DFT results

* hexagonal TaMoSe₂Te₂ (P6̄m2, no. 187), P on the Se site, 12.5% P-doped: PBE (remark: doubtful) mean density of states in a window of roughly ±0.4 eV centred on E_F 0.513 states/eV per atom
* rhombohedral lithium thiogallate (LiGaS₂) (R3m, no. 160), neutral missing Ga atom, supercell of 28 atoms: PBE+D3(BJ) (remark: doubtful: the moment doesn't fit the electron count, so bands are partly filled on this k-mesh) calculated largest energy gap near the Fermi level 1.178 eV, calculated gap between the highest occupied and lowest unoccupied levels 0.000 eV [lab value: undoped LiGaS2 (Pna21): band gap 4.15 eV]
* Li3AgPCl (R3m): PBEsol calculated smallest direct gap 2.136 eV
* HfZrN2 (C2/m): r2SCAN mean density of states in a window of roughly ±0.2 eV centred on E_F 0.303 states/eV per atom
* IrPtGe2 (Pmc21): PET-MAD-S 1.6 (machine-learned potential) volume 16 Å^3/atom
* trigonal Al₂Cu(112̄0) (P3̄m1, no. 164), d_slab = 4.3 Å: LDA (remark: doubtful) work function φ 4.4 eV
* rhombohedral Y₃ScO₆ (R3, no. 146): PBE ΔE_f -3.5 eV atom⁻¹
* tetragonal thorium silicate (ThSiO₄) (I4₁/amd, no. 141), (100) slab, d_slab = 10.7 Å: r²SCAN+D4 E_vac − E_VBM 7.1 eV
* AlB2-type yttrium diboride (P6/mmm, no. 191), neutral missing Y atom, Y-rich case, periodic cell with 24 atoms: PBEsol (remark: doubtful: it includes the strain energy of another functional's geometry) energy of formation 5.2 eV
* monoclinic In₂TeSe (Cm, no. 8), free-standing 2D crystal, 1-layer slab: r²SCAN+rVV10 m_h* (harmonic average over directions) 3.518 m0
* orthorhombic silica (SiO₂) (Ima2, no. 46), N on the O site (site 3 of 3), 4.17% N-doped: PBEsol lattice constant a 9.888 angstrom, lattice parameter b 8.632 angstrom, unit cell dimension c 5.143 angstrom, average distance from the dopant site to its 2 nearest neighbors 1.697 angstrom, volume change per atom 0.434 %
* trigonal HfTiS₂Se₂ (P3m1, no. 156), P on the S site (next to 3 Hf), 1/8 substitution: r2SCAN (remark: doubtful: it includes the strain energy of another functional's geometry) energy of substitution 2.6 eV
* Ta4As3P (C2): PBE v_t (polycrystal) 2.977 km s⁻¹, Debye characteristic temperature from elastic data 381.9 K
* hexagonal Hf₂ZrTa₃N₆(101̄0) (P6̄2m, no. 189), d_slab = 4.6 Å: PET-OMat-S (machine-learned potential) surface energy 2.2 J m-2
* SnGeO4, sheet: r2SCAN E_vac − E_VBM 8.8 eV
* cubic GeCo (Pm3̄m, no. 221): LDA mean density of states in a window of roughly ±0.2 eV centred on E_F 0.888 states/eV per atom, mean Fermi speed 2.954 10⁵ m/s, spin polarization P close to the Fermi level -45.70 %, highest spin magnetic moment among all atomic sites 0.625 Bohr magnetons